Simulation summary

compound	symmetry	functional	remark	formation enthalpy [eV per atom]
Cs₂Pb₂BrCl₅	Cm, No. 8	DFT-PBEsol	-	-1.54
MoHfFeAl	P4mm	RPA@PBEsol	doubtful: it includes the strain energy of another functional's geometry	-0.08
In₃GaAs₃Sb	Pmm2, No. 25	DFT-r2SCAN	-	-0.33
MnFeInGa	Pmmm	DFT-HSE06	-	-0.01
AgAlSiSe4	I-4	DFT-HSE06	-	-0.65
BaP₃	P2₁/c, No. 14	PET-MAD-S 1.6 (machine-learned potential)	-	-0.82
NiRh2Al3	P-3m1	DFT-PBEsol	-	-0.90
MgTiAg4	Cmmm	rMS-RPBEl	doubtful: it includes the strain energy of another functional's geometry	-0.12
CdI₃	C2, No. 5	DFT-HSE06	doubtful: it relaxed to a cell whose proportions differ from the given one's by over 8%	-0.66
WZrS₂Se₂	P3m1, No. 156	DFT (LDA)	doubtful: it includes the strain energy of another functional's geometry	-0.99
CdBi₂Te₂Se₂	C2, No. 5	PET-OMat-S (machine-learned potential)	-	-0.22
BeCdSi₂P₄	I4̄, No. 82	DFT-r2SCAN	-	-0.32